Calculations on the cobalt silicide CoSi2 in No. 225 (fluorite-type structure, in shear on (111) along [-1-12], other stresses relaxed) with r2SCAN meta-GGA (remark: past the first instability in r2SCAN) yield a length of the most stretched Si–Si bond at 14% shear strain of 3.013 Å, a length of the most stretched Si–Si bond at 17.5% shear strain of 3.116 Å, a length of the most stretched Si–Si bond at 21% shear strain of 3.207 Å, a length of the most stretched Si–Si bond at 24.5% shear strain of 3.293 Å, a length of the most stretched Si–Si bond at 28% shear strain of 3.395 Å and a length of the most stretched Si–Si bond at 31.5% shear strain of 3.474 Å.
With r2SCAN+rVV10, we obtain for one Na atom on free-standing monolayer h-BN with a single B vacancy (where it lands) a net Bader charge of Na of 0.89 e, a Hirshfeld magnetic moment of Na of 0.01 μB, a spin moment of the whole cell (N↑ − N↓) of 2 μB and a minimum Na–N separation of 2.31 Å.
With r2SCAN+rVV10//rev-vdW-DF2, we obtain for the reaction CoF2* → CoF* + F* on Co(0001) (remark: this method puts whole depositions too far uphill) a reaction energy at infinite separation of the adsorbed species of -0.26 eV.
Calculations on an O vacancy in amorphous In-Ga-Zn oxide (In:Ga:Zn = 3:1:1) (168-atom sample no. 7) with HSE06 + transition-state theory with r2SCAN prefactors (remark: a learned potential made the glass; not checked against measurements; the highest saddle's energy is only estimated; corrected for the glass's own relaxation) yield a log₁₀(D / cm² s⁻¹) in charge state +2 at 100 °C of -12.8, a log₁₀(D / cm² s⁻¹) in charge state +2 at 200 °C of -10.5, a log₁₀(D / cm² s⁻¹) in charge state +2 at 300 °C of -9.0 and a log₁₀(D / cm² s⁻¹) in charge state +2 at 400 °C of -8.0.
With RPBE-D3//r2SCAN+rVV10, we obtain for atomic N adsorbed on Ge(100)-(2×1), with one OH and one H on each dimer, and every OH on the same side of the row (coverage 0.78 per nm²) (remark: not checked against measurements; the gap nearly closes, so it's sensitive to the cell and method; at best metastable, as a reacted form is lower in r2SCAN+rVV10; a bond of the surface opens) an adsorption energy (negative if bound) of -3.61 eV and a ΔE_ads relative to ½ N2(g) of 1.45 eV.
With a collision-limit estimate on r2SCAN-D4//PBE0-D3(BJ) with Lindemann falloff, we obtain for the gas-phase reaction CH2F2 → CH2F + F (remark: not checked against measurements) a log₁₀ kub (s⁻¹), upper bound at T = 300 °C and p(N2) = 100 Pa of -29.6.
Calculations on a surface Ru atom (bonded to 6 Al and 4 Ru, and to S of the adsorbate; 0.1 Å above the adsorbate-free surface's top heavy atom) beside reacted MeSH (split into CH3S (on Ru) and H (on Ru)) on bare RuAl(110) (coverage 1.00 per nm²) with r2SCAN ΔSCF on r2SCAN+rVV10 geometries (remark: its lab check passed, but had no case like this; its calibration, in a metal, may not carry over; other products may be lower) yield a Ru 3d5/2 binding energy (referenced to the Fermi level, calibrated to one measured line) of 279.00 eV.
Calculations on a C atom (bonded to O and 2 C, and to O of the surface) of intact adsorbed hexafluoroacetylacetone (enol) on amorphous HfO2 with 6.7 OH per nm² (coverage 0.84 per nm²) with HSE06 ΔSCF on r2SCAN+rVV10 geometries (remark: not checked against measurements; one small patch, and a learned potential made the glass; at best metastable, as a reacted form is lower; a bond of the surface opens) yield a C 1s binding energy shift relative to C bonded to O and 2 C in gas-phase Hhfac (heavy-atom neighbors at 1.31, 1.36 and 1.52 Å) of -0.75 eV.
With harmonic transition-state theory on optB88-vdW//rev-vdW-DF2, we obtain for the reaction OH* → H* + O* on N-terminated ε-TaN(10-11) (remark: the same calculation in rev-vdW-DF2 missed its lab check on barriers) a lg(k_fwd/s⁻¹) at 200 °C of 6.9, a lg(k_fwd/s⁻¹) at 300 °C of 7.9, a lg(k_fwd/s⁻¹) at 400 °C of 8.7 and a log10 of the reverse rate constant in s⁻¹ at 300 °C, per site at unit coverages of -2.7.
Calculations on the reaction H2* + Cl* → HCl* + H* on Al-terminated γ-TiAl(110) with rev-vdW-DF2 (remark: not checked against measurements) yield a reaction energy at infinite separation of the adsorbed species of 0.56 eV.
Calculations on wurtzite Al0.75Sc0.25N alloyed with La at 16.7% of the cation sites ((0001) film at 0% biaxial strain, one quasi-random Al28Sc12La8N48 cell, single domain) with DFT-LDA (remark: not checked against measurements) yield a piezoelectric tensor component e33 of 2.27 C/m2, a piezoelectric tensor component e31 of -0.76 C/m2, a piezoelectric tensor component e15 of -0.61 C/m2 and an e31,f of -2.12 C/m2.
With r2SCAN meta-GGA, we obtain for an O atom (neighbours Ga at 1.86 Å (which has 5 O), Zn at 1.96 Å (4 O), In at 2.08 Å (6 O); 2.16 Å from the defect) at an O vacancy (charge +2; the missing O was bonded to 2 In and 1 Ga; nearest metals In at 2.2 Å, In at 2.5 Å, Ga at 3.0 Å, Ga at 3.1 Å and In at 3.3 Å) in amorphous indium gallium zinc oxide with an atomic ratio of In:Ga:Zn = 3:1:2 (remark: such values missed their lab check; a learned potential made the glass; includes a lasting rearrangement of the glass) an oxygen-17 quadrupolar coupling C_Q of 3.63 MHz and a η (EFG) of 0.47.